formula; method; remark; result
Σ9 (552)/(-1-12)[1-10] asymmetric tilt grain boundary in bcc Ta; PBEsol + Landauer transport; "the same calculation in r2SCAN missed its lab check; may depend on the cell's size"; "resistance-area product 1.10 fΩ m²; 1 − T̄ for electrons incident from the (552) grain (T̄ = mean transmission probability) 65.8 %; 1 − T̄ for electrons incident from the (-1-12) grain (T̄ = mean transmission probability) 66.2 %; Landauer conductance per unit area 0.6010 ×10¹⁵ S/m²"
Σ9 (114) twin boundary in B20 CoSi; r2SCAN + Landauer transport; "this method missed its lab check on pure metals' clean boundaries; sensitive to the cell, as the crystal has few channels; may not be converged"; "resistance-area product 44.7 fΩ m²; mean electron reflectivity 74.6 %; Landauer conductance per unit area 0.01667 ×10¹⁵ S/m²"